rev-vdW-DF2//r2SCAN+rVV10 run on bare molybdenum(110), reaction Mo(NtBu)2(NMe2)2 → Mo(NtBu)(NMe2)2* + NtBu* (Mo(NtBu)2(NMe2)2 = bis(tert-butylimido)bis(dimethylamido)molybdenum) at a full inhibitor layer of aniline (bound by aniline → C6H6N* + ½ H2; 2.6 per nm²), 1.54 nm² cell (remark: not checked against measurements; from a constrained structure, not a true saddle; its electronic state is in doubt) finished: transition-state energy (relative to the separated reactants) = 6.59 eV, activation barrier (from the adsorbed state) = 7.35 eV, shift of the transition-state energy by the inhibitor (inhibited less uninhibited surface, each at its best site) = 10.79 eV
PBEsol + transition-state theory with r2SCAN vibrations run on the Ti adatom on Al-terminated D022 Al3Ti(001), ideal cut, lowest-energy termination (remark: the same calculation in r2SCAN missed its lab check on pure metals' adatoms; its lowest form is Ti on Al's site plus Al adatom; uses lower magnetic states in which it wasn't relaxed) finished: log10 of the defect's own diffusion coefficient in cm²/s at 300 °C = -17.3, log10 of the surface mass-transport diffusivity δD in cm³/s at 100 °C (stoichiometric crystal) = -56.7, log10 of the surface mass-transport diffusivity δD in cm³/s at 300 °C (stoichiometric crystal) = -40.0, log10 of the surface mass-transport diffusivity δD in cm³/s at 400 °C (stoichiometric crystal) = -35.3
HSE06 on r2SCAN geometries run on amorphous InGaZnO_x (In/Ga/Zn molar ratio 3/1/2), Ga atom (bonded to 5 O; to 4 O without the defect; 2.99 Å from the defect) at an O vacancy (charge +2; the missing O was bonded to 2 In and 1 Ga; nearest metals In at 2.2 Å, In at 2.5 Å, Ga at 3.0 Å, Ga at 3.1 Å and In at 3.3 Å) (remark: such values missed their lab check; a learned potential made the glass; includes a lasting rearrangement of the glass) finished: quadrupole coupling C_Q of ⁷¹Ga = 14.1 MHz
PBEsol run on lone Rh adatom on an Ru-doped Rh(111) surface (1/4 of top-layer sites substituted) (remark: the same calculation in r2SCAN+rVV10 missed its lab check on metal adatoms; the added element's arrangement is assumed) finished: adsorption energy from the free atom (negative if bound) = -5.271 eV
B2GP-PLYP-D3(BJ)//ωB97X-D3(BJ) run on gaseous TiCpCl3, name: trichloro(cyclopentadienyl)titanium (remark: not checked against measurements) finished: vertical ionization energy = 9.69 eV, adiabatic ionization energy = 9.31 eV, vertical electron affinity = 1.38 eV, adiabatic electron affinity = 1.89 eV, anion vertical detachment energy = 2.17 eV
a mean-field microkinetic model on optB88-vdW//rev-vdW-DF2 (worse than guessing on published processes) run on MoSi2 film grown by thermal ALD from sequential MoCl5 and SiH3CH3 exposures, in that order, on Si-terminated tetragonal-phase MoSi2(112), doses: 10 Pa for 2 s then 100 Pa for 10 s, with 5 s purges (remark: this model missed its lab check; some by-products' volatility is assumed; saturation is unsure, as dense layers rebuild the surface; etching, with solid C favoured; that may be false, as this functional puts deposition too far uphill; the amount may depend on the film's assumed reach) finished: net Mo growth per cycle (400 °C) = -5.0 atoms/nm², net Si growth per cycle (400 °C) = -10 atoms/nm²
rev-vdW-DF2 run on the reaction Ir(EtCp)(cod)* + O* → Ir(cyclo[CCH2CH2CHCHCH2CH2CH])(EtCp)* + OH* on Ir(111), cod: 1,5-cyclooctadiene (remark: this method puts whole depositions too far uphill) finished: reaction energy (each species adsorbed separately) = -2.34 eV
rev-vdW-DF2 with spin-orbit coupling run on 3L-MoSe2 in the AbA-BcB-AbA configuration, sites lettered from the bottom, anions in capitals, doped by two symmetric gates, carriers at 300 K, atoms held fixed (remark: not checked against measurements) finished: share of the carriers on layer 1 from the bottom with 0.3×10¹³ holes per cm² = 0.19, share of the carriers on layer 2 from the bottom with 0.3×10¹³ holes per cm² = 0.61, share of the carriers on layer 3 from the bottom with 0.3×10¹³ holes per cm² = 0.19, share of the carriers on layer 1 from the bottom with 0.3×10¹³ electrons per cm² = 0.29, share of the carriers on layer 2 from the bottom with 0.3×10¹³ electrons per cm² = 0.41, share of the carriers on layer 3 from the bottom with 0.3×10¹³ electrons per cm² = 0.29